compound; method; remark; reaction enthalpy at 298 K [kJ/mol]
the gas-phase protolysis PtH2(MeCp)(CH3) + H2 → PtH3(MeCp) + CH4; PBE0-D3(BJ)//ωB97X-D3(BJ); the same calculation in ωB97M-V missed its lab check on transition metals' reaction enthalpies; -81.6
ligand-exchange pathway from TaH2I3 + SiH4 to TaH3I2 + SiH3I in the gas phase; CCSD(T)//ωB97X-D3(BJ); not checked against measurements; 81.9